Computed values

## (010)-oriented Zn$_3$NiY surface in P2$_1$/m, 6.0 Å slab
PBEsol+DMFT results
largest persistent d-electron local moment in the paramagnet: 0.046 Bohr magnetons
largest instantaneous d-shell moment m$_{inst}$: 0.912 Bohr magnetons
QP mass enhancement: 1.072

## Ga$_3$SeS$_2$ in Cm
r²SCAN+D3(BJ) results
calculated minimum direct band gap: 1.794 eV

## AlCr$_3$Zn$_2$Se$_8$ in R-3m, neutral Se monovacancy (next to 1 Al, 2 Cr and 1 Zn), supercell of 28 atoms
PBEsol+DMFT results
largest persistent d-electron local moment in the paramagnet: 3.988 Bohr magnetons
largest instantaneous d-shell moment m$_{inst}$: 4.090 Bohr magnetons

## (11-20)-oriented Al$_3$B$_2$As$_5$ surface in R3m, 3.7 Å slab
HSE06 results
E$_{vac}$ − E$_{CBM}$: 4.06 eV

## VPbAsO$_6$ in P312, neutral vanadium self-interstitial, 27-atom host supercell, chemical potentials taken from the elemental phases
AM05 results
remark: doubtful: it includes the strain energy of another functional's geometry
E$_{form}$: -1.54 eV

## GdOCl (gadolinium oxide chloride) in P4/nmm, (100) slab, 9.7 Å slab
PBEsol+D3(BJ)+U results
remark: doubtful: it includes the strain energy of another functional's geometry
E$_{surf}$: 1.20 J/m^2

## Ag2AlBSe4 in I-4, (100) surface, 14.4 Å film
PBEsol results
E$_{vac}$ − E$_{CBM}$: 4.79 eV

## (010)-oriented Al$_4$RuMo surface in Cmmm, 16.9 Å slab
r2SCAN results
density of states within about 0.2 eV of the Fermi energy: 0.599 states/eV per atom